Simulation summary

Q: What does DFT-r2SCAN give for the recoil ejection of Cl from the surface of non-crystalline SiO2 with free OH, rearranged, then with added HCl at an areal density of 0.7 nm⁻² (Cl coordinated to 1 Si of the surface, topmost atom 0.33 Å higher, Cl kicked straight out along the normal, lateral cell area 1.45 nm², 0 K) (remark: not checked against measurements; a learned potential made the glass)?
A: The unrelaxed removal energy of neutral Cl (all atoms fixed) is 5.04 eV.

Task: estimate the RPBE//rev-vdW-DF2 result for the reaction Mo((CH3)3CN)2(N(CH3)2)2* → Mo((CH3)3CN)2(CH3NCH2)(N(CH3)2)* + H* on Mo(110) precovered with 5.7 CH3 per nm² (1.75 nm² cell) (remark: getting through the layer probably has a higher barrier; the reactant is unbound in this method, so this means little).
Answer: forward activation barrier from the adsorbed reactant 4.87 eV

Task: estimate the DFT-r2SCAN result for tetragonal P42/nmc HfO2 with Ba substituting 6.25% of the cation sites and charge-compensating vacancies on 3.12% of the O sites (lattice-matched to the polar phase's (001) plane under -2% biaxial strain, own minimum-energy orientation, cation disorder from a single Hf30Ba2O62 SQS) (remark: the same calculation in r2SCAN+rVV10 missed its lab check; the tetragonal cell is distorted, and is tetragonal only on average).
Answer: ΔE relative to the polar Pca2_1 film 9.1 meV per formula unit

Task: estimate the r2SCAN+rVV10 result for a C atom (in C5H13AlO; bonded to H, O and 2 C) of reacted AlMe2(OiPr) (turned into C5H14AlO2 (with OH from the slab, on Si)) on Si0.5Ge0.5(100) with Si–OH and Ge–H on every dimer, alternating sides along the dimer row (coverage = 0.82/nm2) (remark: one random arrangement of the alloy; other products may be lower).
Answer: carbon–hydrogen bond length 1.09 angstrom, carbon–oxygen bond length 1.50 angstrom, d_C-C 1.51 angstrom and height above the topmost non-hydrogen atom of the adsorbate-free surface 0.7 angstrom

Task: estimate the DFT-HSE06 result for a Nb-for-Zr substitution in monoclinic ZrO2 (space group No. 14) (total magnetic moment 1 μB for q = 0 and 2 μB for q = -1) (remark: the host also self-traps holes; such energies were too low in their lab check).
Answer: vertical photoluminescence energy for hole capture at charge -1 3.58 eV

Task: estimate the DFT-r2SCAN result for Fe on Ta's site in Ta (space group Im-3m).
Answer: net Bader charge of iron -0.70 e, local magnetic moment on Fe 1.73 Bohr magnetons, trace of the relaxation volume tensor -7.0 Å3 and d_min(Fe-Ta) 2.78 angstrom

Q: What does DD-PBE0 on HSE06 geometries give for Zn on Ga's site next to a vacancy of P in zinc-blende GaP (space group F-43m) (charge +1, spin 1/2, about C3v symmetry, nucleus: Zn with 3 P at 2.30 Å, part of the defect, 4.32 Å from the atom with the most spin) (remark: this charge is never the stable one; the isotropic part lacks core polarization)?
A: The ⁶⁷Zn isotropic hyperfine interaction A_iso is 2.51 MHz and the Zn-67 anisotropic HFCC A_dip (A∥ = A_iso + 2A_dip) is 1.14 MHz.

Q: What does LAK on r2SCAN geometries give for ZnSe:I (F-43m, [I] = 1.4×10²¹ cm⁻³, 6.25% of the Se sublattice) (periodic dopants in the neutral charge state, lattice vectors of the r2SCAN-relaxed undoped host, spin-orbit effects omitted) (remark: not checked against measurements)?
A: The E_F − E_C (rigid-band approximation, undoped host at the same electron concentration) is 1.238 eV and the rigid-band DOS at E_F of the host at the same n-type carrier concentration is 6.2e+21 per eV per cm³.

Q: What does transition-state theory with Eckart tunneling on PBE0-D3(BJ)//ωB97X-D3(BJ) give for the gas-phase oxygen transfer Ir(C2H4)(acac) + N2O → IrO(C2H4)(acac) + N2 (acac: acetylacetonate) (remark: the same calculation in ωB97M-V missed its lab check on rates; spin-contaminated; needs a change of spin, so may be far slower; strong spin-orbit coupling is left out; a far lower saddle may exist)?
A: The log10 of the HPL rate coefficient (cm³ molecule⁻¹ s⁻¹) on the singlet PES at 100 °C is -12.5, the log10 of the HPL rate coefficient (cm³ molecule⁻¹ s⁻¹) on the singlet PES at 200 °C is -12.7, the log10 of the HPL rate coefficient (cm³ molecule⁻¹ s⁻¹) on the singlet PES at 300 °C is -12.9 and the log10 of the HPL rate coefficient (cm³ molecule⁻¹ s⁻¹) on the singlet PES at 400 °C is -12.9.

Q: What does r2SCAN+rVV10 give for the reaction NH3(g) → N(surface) + 3/2 H2(g) on ruthenium (10-10) surface, bare before adsorption, with 1.1 × 10¹⁴ N atoms/cm² adsorbed (0.92 nm² surface cell) (remark: this method missed its lab check; r2SCAN+rVV10's magnetism here may be an artefact)?
A: The average reaction energy from zero to this coverage is 0.23 eV.

Task: estimate the DFT-r2SCAN result for an In atom (bonded to 6 O; 2.59 Å from the defect) at an O vacancy (charge +2; the missing O was bonded to 3 In; nearest metals In at 2.3 Å, In at 2.3 Å, In at 2.6 Å, In at 3.0 Å and In at 3.5 Å) in amorphous In2O3 (remark: such values missed their lab check, which had only other elements; a learned potential made the glass; includes a lasting rearrangement of the glass).
Answer: quadrupole coupling constant C_Q of ¹¹⁵In 206 MHz and quadrupolar asymmetry parameter η_Q 0.70

Task: estimate the DD-PBE0 on HSE06 geometries result for Cd on Ga's site next to Sc on Ga's site in wurtzite GaN (space group P63mc) (charge 0, spin 1/2, about Cs symmetry, nucleus: Ga with 4 N at 1.94 to 1.95 Å, 4.37 Å from the atom with the most spin, mean of 2 alike).
Answer: e²qQ/h for ⁶⁹Ga 2.49 MHz and net unpaired spin inside the atomic Voronoi polyhedron 0.000 electrons

Task: estimate the binary-encounter-Bethe (BEB) theory on G0W0 levels//ωB97X-D3(BJ) result for gaseous TiF4(PMe3) (name: tetrafluoro(trimethylphosphine)titanium) (remark: not checked against measurements).
Answer: total electron-impact ionization cross section Q_ion(70 eV) 19.7 Å², total electron-impact ionization cross section Q_ion(100 eV) 20.1 Å², total electron-impact ionization cross section Q_ion(200 eV) 17.0 Å², total electron-impact ionization cross section Q_ion(500 eV) 10.6 Å² and total electron-impact ionization cross section Q_ion(1000 eV) 6.56 Å²

Task: estimate the HSE06 on r2SCAN geometries result for an O atom (bonded to 3 Ga; 3.30 Å from the defect) at an O vacancy (charge 0; the missing O was bonded to 3 Ga; nearest metals Ga at 1.4 Å, Ga at 1.7 Å, Ga at 2.5 Å, Ga at 3.3 Å and Ga at 3.4 Å) in Ga2O3 in the amorphous phase (remark: such values missed their lab check; a learned potential made the glass).
Answer: ¹⁷O quadrupole coupling C_Q (eQV_zz/h) 7.02 MHz

Task: estimate the DFT-PBEsol result for a perovskite cell of 8 BaTiO3 units with co-substitution of 6 Ba by Sr and 6 Ti by Hf (Cc (No. 9), one stress-free SQS cell, pseudocubic setting with a ≤ b ≤ c) (remark: not checked against measurements).
Answer: a 4.048 angstrom, cell length b 4.048 angstrom, c-axis length 4.066 angstrom, formula unit volume V_fu 66.63 Å3 and maximum deviation of the cell angles from 90° 0.1 deg

Q: What does DFT-r2SCAN give for a Zn atom (bonded to 5 O; 3.91 Å from the defect) at an O vacancy holding two H (charge +2; as one H on metal and a hydroxyl; the missing O was bonded to 1 Ga and 3 Zn; nearest metals Ga at 1.7 Å, Zn at 2.3 Å, Zn at 2.8 Å, Zn at 3.0 Å and Zn at 3.4 Å) in amorphous Ga-Zn-O with Ga:Zn = 1:2 (remark: such values missed their lab check; a learned potential made the glass)?
A: The ⁶⁷Zn C_Q is -23.1 MHz and the quadrupolar asymmetry parameter η_Q is 0.36.

Task: estimate the r2SCAN-D4//ωB97X-D3(BJ) result for the product complex of the gas-phase protolysis PtF6 + CH3CH2OH → Pt(CH3CH2O)F5 + HF (triplet) (remark: not checked against measurements; strong spin-orbit coupling is left out).
Answer: H − H(separated reactants) at 298 K -159.0 kJ mol⁻¹

Q: What does DFT-r2SCAN give for a Sc-for-In substitution in InAl7N8 (space group No. 8) (chemically ordered alloy)?
A: The Q_Bader(Sc), q = 0 is 1.87 e.

Task: estimate the DFT-r2SCAN result for an O atom (bonded to 1 In and 2 Ga; 3.49 Å from the defect) at an O vacancy holding one H (charge +1; as H on metal; the missing O was bonded to 1 In, 1 Ga and 1 Zn; nearest metals Ga at 1.8 Å, In at 2.1 Å, Zn at 2.3 Å, Ga at 3.1 Å and In at 3.7 Å) in amorphous multicomponent oxide with In, Ga and Zn cations in a mole ratio of 3:2:1 (remark: not checked against measurements; a learned potential made the glass; without the cell's charged background, about 0.2 eV higher per unit of positive charge; with the core hole its sign may differ).
Answer: initial-state O 1s core-level binding energy shift relative to the O average in the defect-free film -0.09 eV and defect-induced initial-state shift in the O 1s binding energy of the same atom 0.00 eV

Q: What does r2SCAN on HSE06 geometries give for Si on In's site next to a vacancy of P in zinc-blende InP (space group F-43m) (charge +1, spin 1/2, about Cs symmetry, nucleus: P with 4 In at 2.54 to 2.59 Å, 6.62 Å from the atom with the most spin, mean of 2 alike) (remark: the isotropic part lacks core polarization)?
A: The ³¹P Fermi contact hyperfine constant is 52.6 MHz and the ³¹P anisotropic hyperfine coupling constant b (A∥ = a + 2b) is 5.63 MHz.

Q: What does r2SCAN+rVV10 give for Al substituting for Si at the coincidence interface of C54 TiSi2(001) with two sheets of graphene (substituting on the most compressed Si site, one solute atom per 0.59 nm², matched at 1:4 surface cells, rotated by 0.1°, graphene strained by -2.8% and -3.4%, with a the shortest axis and c the longest) (remark: not checked against measurements; an idealized interface, with no sites tried inside the graphene)?
A: The impurity segregation energy with respect to a substitutional lattice site in bulk TiSi2 (negative if bound) is -0.16 eV.

Task: estimate the DFT-HSE06 result for Ru on In's site in InAlP2 (space group P-4m2) (remark: less sure for a partly filled d or f shell; a charge may not be stable).
Answer: (-2/-1) charge transition level above the VBM 2.04 eV and (-2/-1) charge transition level below the CBM 0.23 eV

Q: What does RPBE//rev-vdW-DF2 give for the surface reaction SiH3N(CH3)2* → SiH2N(CH3)2* + H* on silicon-terminated CoSi2(111) precovered with 0.7 iPr-dad/nm² (1.49 nm² cell, iPr-dad: 1,4-diisopropyl-1,4-diazabutadiene) (remark: it may split as it lands; the saddle is mainly another motion than the bond's breaking; the reactant is unbound in this method, so this means little)?
A: The forward activation barrier from the adsorbed reactant is 0.48 eV.

Task: estimate the LAK on r2SCAN geometries result for an O atom (bonded to 1 In and 2 Ga; 3.85 Å from the defect) at an O vacancy holding one H (charge -1; as H on metal; the missing O was bonded to 1 In and 2 Ga; nearest metals In at 1.8 Å, Ga at 1.8 Å, Ga at 2.4 Å, Ga at 3.2 Å and Ga at 3.3 Å) in amorphous In-Ga-Zn oxide (In:Ga:Zn = 1:4:1) (remark: such values missed their lab check; a learned potential made the glass; metals trap two of the electrons, and in HSE06 such forms are almost never as stable as charge +1).
Answer: ¹⁷O quadrupole coupling C_Q (eQV_zz/h) 4.74 MHz

Q: What does r2SCAN+rVV10 give for a Mo atom (bonded to O and 4 Cl, and to O of the surface) of intact adsorbed MoOCl4 on clean monoclinic HfO2(-111) slab (coverage = 0.76/nm2)?
A: The molybdenum–oxygen bond length is 1.66 angstrom, the shortest Mo–Cl bond length is 2.28 angstrom, the longest Mo–Cl bond is 2.69 angstrom, the r(Mo_ads–O_surf) is 1.84 angstrom and the height above the topmost non-hydrogen atom of the adsorbate-free surface is 1.9 angstrom.

Q: What does rev-vdW-DF2 give for SiH3SiH2 adsorbed on the Si-terminated NiSi2(111) surface precovered with 15.6 Si atoms/nm² (surface cell area 1.15 nm²) (remark: the surface itself rearranges; the layer rearranges into a lower form than its reference)?
A: The q_Bader(ads) is 0.11 e, the work function change upon adsorption, ΔΦ is -0.40 eV and the largest harmonic frequency of the adsorbed species is 2156 cm⁻¹.

Q: What does optB88-vdW//rev-vdW-DF2 give for *Ni(PF3)3 decomposition to *Ni(PF3)2 + *PF3 over the Ni/Si-terminated (010) facet of NiSi (lattice constants b < a < c) (remark: the same calculation in rev-vdW-DF2 missed its lab check; the surface itself rearranges)?
A: The forward activation barrier from the adsorbed reactant is 0.21 eV.

Task: estimate the DFT-r2SCAN result for a •In≡P2O dangling bond with an added H, near the Al2O3/InP(001) interface with In termination (within InP at 0.3 Å from interface 2, formed by Al2O3 and the lower InP(001) surface ending in a cation plane) (remark: one site in one model; the defect moves or rebonds away from this site; a lower structure may be missing; a form with H as a separate proton is probably lower; not checked against measurements).
Answer: binding energy relative to an isolated H atom (positive if bound) with the Fermi level at the valence band maximum of InP 1.44 eV

Q: What does DFT-HSE06 give for a Bi substitutional neighboring a Si self-interstitial in Si (charge 0, spin 1/2, about Cs symmetry, nucleus: Si with 4 Si at 2.35 to 2.43 Å, 3.24 Å from the atom with the most spin, mean of 2 alike) (remark: the isotropic part lacks core polarization)?
A: The ²⁹Si Fermi contact term is -78.1 MHz and the A_dip(²⁹Si) (A∥ = A_iso + 2A_dip) is -1.62 MHz.

Task: estimate the HSE06-D3(BJ)//r2SCAN+rVV10 result for the reaction C2H5* + H* → C2H6(g) (recombinative desorption) at two bonded surface atoms (In-C2H5 and As-H) on InAs (110) surface, otherwise clean (1.57 nm² surface cell) (remark: not checked against measurements).
Answer: energy change of reaction, final state = separated products -0.38 eV, ΔE_r to the adsorbed product state, prior to desorption -0.74 eV and E_des (product) 0.36 eV

Q: What does r2SCAN+rVV10 give for a single Na adatom on Cu(110)?
A: The minimum adatom–Cu distance at the TS of the lowest-barrier hop is 2.74 angstrom, the saddle-point height over the outermost atom of the clean surface, lowest-energy hopping path is 1.93 angstrom, the Bader charge at the saddle point of the lowest-barrier hop is 0.82 e and the unsigned Hirshfeld spin moment of the adatom in the transition state for the easiest hop is 0.00 Bohr magnetons.

Task: estimate the ωB97M-V/SMD//B3LYP-D4 result for aqueous Si–N bond cleavage in Si(NHSiH3)3-NH2 (Si3N4 cluster model) by H2O with the assistance of H3PO4 (3 additional explicit waters, etchant concentration 1 mol/L, associative mechanism, alternative to the lowest-energy path located) (remark: this method missed its lab check; ωB97M-V's Si-N barriers are far below those from measured etch rates).
Answer: overall free-energy barrier ΔG‡ (25 °C, largest climb from the reactants or any earlier minimum) 34.3 kJ mol⁻¹